DFT results

m-hafnium oxide, nearest-neighbor Zr(Hf)–La(Hf) pair, charge +2, spin 3/2, about C1 symmetry, nucleus: O with 1 Zr at 2.05 Å, 1 Hf at 2.22 Å, 1 O at 2.31 Å and 1 La at 2.36 Å, 5.96 Å from the atom with the most spin | PBEsol on HSE06 geometries | isotropic ¹⁷O hyperfine coupling a: -12.4 MHz | axial ¹⁷O hyperfine coupling b (A∥ = a + 2b): -20.4 MHz | quadrupole coupling eQVzz/h of ¹⁷O: -6.51 MHz | net spin on the atom (in its Voronoi cell): 0.406 electrons
monoclinic zirconia (space group P2_1/c, monoclinic), nearest-neighbor Ti(Zr)–Sc(Zr) pair, charge 0, spin 1/2, about C1 symmetry, nucleus: O with 3 Zr at 2.06 to 2.23 Å, 2.59 Å from the atom with the most spin | r²SCAN on HSE06 geometries (remark: a lower, rearranged state exists; in a test radical the isotropic part was over 25% off the all-electron value) | isotropic ¹⁷O hyperfine coupling a: -22.6 MHz | axial ¹⁷O hyperfine coupling b (A∥ = a + 2b): -18.8 MHz
alpha-alumina (space group R-3c, rhombohedral), nearest-neighbor Si(Al)–N(O) pair, charge +1, spin 1/2, about C1 symmetry, nucleus: O with 1 Si at 1.86 Å and 3 Al at 1.89 to 2.01 Å, 2.56 Å from the atom with the most spin | PBEsol on HSE06 geometries | isotropic ¹⁷O hyperfine coupling a: -5.43 MHz | axial ¹⁷O hyperfine coupling b (A∥ = a + 2b): -7.37 MHz | quadrupole coupling eQVzz/h of ¹⁷O: 2.45 MHz | net spin on the atom (in its Voronoi cell): 0.043 electrons
ordered Hf0.5Zr0.5O2 (space group Pc, monoclinic), nearest-neighbor W(Hf)–Al(Hf) pair, polar orthorhombic phase, Hf and Zr in alternate (001) planes, charge -1, spin 1, about C1 symmetry, nucleus: O with 1 W at 2.06 Å, 1 Hf at 2.13 Å and 1 Zr at 2.14 Å, 2.06 Å from the atom with the most spin | HSE06 | isotropic ¹⁷O hyperfine coupling a: 2.48 MHz | axial ¹⁷O hyperfine coupling b (A∥ = a + 2b): 2.41 MHz | quadrupole coupling eQVzz/h of ¹⁷O: 2.71 MHz | field-gradient asymmetry η: 0.84 | net spin on the atom (in its Voronoi cell): 0.078 electrons | net s spin on the atom (in its PAW sphere): -0.001 electrons